Computed values

r2SCAN predicts that Pd5Bi2 (C2/m) has a magnetic moment of 0.00 μ_B/atom.
r2SCAN gives GdCoB2 (Pnma) a volume per atom of 11.7 Å³/atom.
r2SCAN predicts that high-pressure Ama2 lithium tetrahydridoborate has a calculated minimum vertical gap between the valence and conduction bands of 6.69 eV.
GW (G0W0@r²SCAN) gives LiAlSiS4 (I-4) a calculated band gap of 5.08 eV.